{"formula": "Ge₃PbSi₃Sn", "sg": "No. 6", "case": "(001) in-plane biaxial strain of +2%", "xc": "DFT-HSE06", "DOS within ~0.2 eV of EF [states/eV per atom]": 0.022, "energy relative to the unstrained structure [meV atom⁻¹]": 9.120, "mean in-plane stress (negative in compression) [GPa]": 2.845}
{"formula": "BrCl₃Li₂Na₂", "sg": "No. 123", "xc": "DFT-r2SCAN", "directionally averaged hole effective mass (harmonic mean) [m0]": 1.242, "maximum zone-centre phonon frequency ω_max of the modelled cell [1/cm]": 234.4}